Crystal	Space group	System	Functional	Remark	Result	experimental value
Mg2O8Sb2Sr	P-3, #147	-	r2SCAN	-	density 3.760 g/cm³; average nearest-neighbor distance 1.926 Å; lattice parameter along the a axis 5.677 Å	-
Nb3WTe2S2Se4	Pm	-	r2SCAN+rVV10	-	density 6.703 g/cm³; average nearest-neighbor distance 2.561 Å; lattice parameter along the a axis 5.955 Å; lattice constant b 3.434 Å; c 13.30 Å; lattice angle β of the conventional cell 90.55 deg	-
Ir4Fe	R-3m	-	r2SCAN	doubtful: two programs disagree under PBEsol	density 19.65 g/cm³; average nearest-neighbor distance 2.655 Å; c 32.81 Å; ⟨d⟩ from the Fe site to its 12 NNs 2.667 Å	-
B4CrNb4Os	P4/m, #83	-	r2SCAN	-	density 9.373 g/cm³; average nearest-neighbor distance 2.193 Å; lattice parameter along the a axis 5.944 Å; c 3.295 Å; ⟨d⟩ from the Os site to its 12 NNs 2.649 Å	-
As2Ga5N2P	Imm2, #44	-	r2SCAN	-	density 5.402 g/cm³; average nearest-neighbor distance 2.128 Å; lattice parameter along the a axis 3.652 Å; lattice constant b 18.54 Å; c 5.063 Å; Ga-site bond distance averaged over the first neighbor shell 2.152 Å	-
PdRh5	P-3m1, #164	-	PBEsol	-	density 12.57 g/cm³; average nearest-neighbor distance 2.660 Å; lattice parameter along the a axis 2.683 Å; c 13.15 Å; ⟨d⟩ from the Rh site to its 12 NNs 2.679 Å	-
S2Ta2Te4W	P3m1, #156	-	r2SCAN+D3(BJ)	-	density 8.506 g/cm³; average nearest-neighbor distance 2.669 Å; lattice parameter along the a axis 3.466 Å; c 21.02 Å; ⟨d⟩ from the Ta site to its 6 NNs 2.764 Å	-
Au3CuMg2Zn10	Cm, #8	-	r2SCAN	-	density 9.061 g/cm³; average nearest-neighbor distance 2.608 Å; lattice parameter along the a axis 10.30 Å; lattice constant b 8.515 Å; c 5.905 Å; lattice angle β of the conventional cell 106.2 deg	-
NSn2Zn	P63/mmc, #194	-	r2SCAN	-	density 7.328 g/cm³; average nearest-neighbor distance 2.552 Å; lattice parameter along the a axis 3.411 Å; c 14.25 Å; ⟨d⟩ from the Sn site to its 3 NNs 2.435 Å	-
CaNiSi2	Cmmm	-	r2SCAN	-	density 3.850 g/cm³; average nearest-neighbor distance 2.480 Å; lattice parameter along the a axis 3.923 Å; lattice constant b 16.66 Å; c 4.089 Å; shortest distance between nickel and a neighbouring atom 2.273 Å	-
AuSb4	I41/a, #88	-	r2SCAN	-	density 7.830 g/cm³; average nearest-neighbor distance 2.709 Å; lattice parameter along the a axis 6.158 Å; c 15.30 Å; ⟨d⟩ from the Sb site to its 11 NNs 3.514 Å	-
C18H10I2N2	P21/c, #14	-	HSE06+D3	-	density 2.232 g/cm³; average nearest-neighbor distance 1.230 Å; lattice parameter along the a axis 15.69 Å; lattice constant b 5.814 Å; c 8.389 Å; lattice angle β of the conventional cell 98.88 deg	-
Ga2TeSe	P-3m1	-	r2SCAN+D3(BJ)	-	density 5.240 g/cm³; average nearest-neighbor distance 2.495 Å; lattice parameter along the a axis 3.917 Å; c 16.50 Å; ⟨d⟩ from the Ga site to its 4 NNs 2.530 Å	-
ordered Cd0.5Zn0.5Te	P3m1, #156	-	r2SCAN	-	density 5.634 g/cm³; average nearest-neighbor distance 2.710 Å; lattice parameter along the a axis 4.462 Å; c 29.60 Å; ⟨d⟩ from the Te site to its 4 NNs 2.749 Å	-
H2STeY2	P-3m1, #164	-	PBEsol	-	density 5.685 g/cm³; average nearest-neighbor distance 2.445 Å; lattice parameter along the a axis 3.818 Å; c 7.855 Å; ⟨d⟩ from the Y site to its 3 NNs 2.207 Å	-
CFN2Sc	Cmcm, #63	-	PBEsol	-	density 3.337 g/cm³; average nearest-neighbor distance 1.562 Å; lattice parameter along the a axis 3.134 Å; lattice constant b 9.075 Å; c 7.278 Å; ⟨d⟩ from the Sc site to its 9 NNs 2.396 Å	-
BaMnSb2	P4/nmm	-	r2SCAN	-	density 5.827 g/cm³; average nearest-neighbor distance 3.073 Å; lattice parameter along the a axis 4.476 Å; c 12.40 Å; ⟨d⟩ from the Ba site to its 12 NNs 3.759 Å	-
FeNiP	P-62m, #189	-	PBEsol	-	density 7.634 g/cm³; average nearest-neighbor distance 2.208 Å; lattice parameter along the a axis 5.707 Å; c 3.367 Å; ⟨d⟩ from the P site to its 9 NNs 2.305 Å	-
FNa3Te	Pm-3m, #221	+1% equibiaxial strain in (001)	HSE06	-	density 3.418 g/cm³; average nearest-neighbor distance 2.546 Å; shortest Na–neighbor distance in the first coordination shell 2.333 Å; d_max from Na to its first coordination shell 2.369 Å; out-of-plane strain normal to (001) -0.544 %	-
rock-salt NbC	Fm-3m	+1.6% biaxial strain in the (110) plane	r2SCAN	-	density 7.568 g/cm³; average nearest-neighbor distance 2.249 Å; shortest Nb–neighbor distance in the first coordination shell 2.249 Å; d_max from Nb to its first coordination shell 2.277 Å; out-of-plane strain normal to (110) -0.910 %	unstrained NbC (cubic, Fm-3m): density 7.82 g/cm³ (298 K)
LaMn2Si2N	Cmmm	-	PBEsol	-	density 6.372 g/cm³; average nearest-neighbor distance 2.240 Å; lattice parameter along the a axis 5.583 Å; lattice constant b 5.591 Å; c 5.326 Å; ⟨d⟩ from the Si site to its 5 NNs 2.445 Å	-
CIN	P4/nmm, #129	-	HSE06+D3	-	density 2.845 g/cm³; average nearest-neighbor distance 1.438 Å; lattice parameter along the a axis 5.505 Å; c 5.891 Å; I-site bond distance averaged over the first neighbor shell 1.998 Å	-
PdTe	Fm-3m, #225	+1% equibiaxial strain in (001)	r2SCAN	-	density 8.857 g/cm³; average nearest-neighbor distance 2.772 Å; shortest Pd–neighbor distance in the first coordination shell 2.772 Å; d_max from Pd to its first coordination shell 2.813 Å; out-of-plane strain normal to (001) -0.474 %	unstrained PdTe (kotulskite, nickeline type, P63/mmc): density 9.18 g/cm³
CdF6Zr	P-31c, #163	-	r2SCAN	-	density 4.169 g/cm³; average nearest-neighbor distance 2.046 Å; lattice parameter along the a axis 5.344 Å; c 10.23 Å; ⟨d⟩ from the Cd site to its 6 NNs 2.231 Å	-